DFT results

Q: What does PBEsol give for CrRh6Ag (P4/mmm) (remark: without LO-TO splitting)?
A: The ω_max(Γ) is 252 cm⁻¹.

Q: What does PBEsol give for Hg3ZnSTe3 (R3m) (strained +5.4% in shear between [11-20] and [0001])?
A: The strain energy per atom is 2.809 meV atom⁻¹ and the τ_shear is 0.569 GPa.

Task: estimate the rev-vdW-DF2 result for C8H6N2O2Se4 (P-1) (biaxially strained by +1.6% in the (100) plane).
Answer: mh* (harmonic average over directions) 0.495 m_0

Task: estimate the r2SCAN+rVV10 result for intermetallic Fe3CuPtNi7 (Pmmm).
Answer: DOS within ~0.4 eV of EF 0.616 states/eV per atom, spin polarisation near the Fermi level -54.84 % and largest on-site spin moment 3.282 Bohr magnetons

Task: estimate the BEEF-vdW result for LaLuAg2O6 (lanthanum lutetium silver oxide) (R32).
Answer: ΔHf -1.65 eV atom⁻¹

Q: What does EAM (force field) give for Co3CuPtNi3 (Fmmm)?
A: The bulk modulus K is 185 GPa.

Q: What does PET-OMAD-S+D3(BJ) (machine-learned potential) give for LaH2I (R-3m)?
A: The wavenumber of the lowest-lying optical phonon at the Brillouin zone centre (negative if imaginary) is 46.42 cm⁻¹.

Task: estimate the GW (G0W0@r2SCAN) result for Y3NbO7 (yttrium niobium oxide) (Cmcm) ((001) biaxial strain, ε∥ = +2.4%, ε⊥ = 0).
Answer: calculated min. direct gap 4.889 eV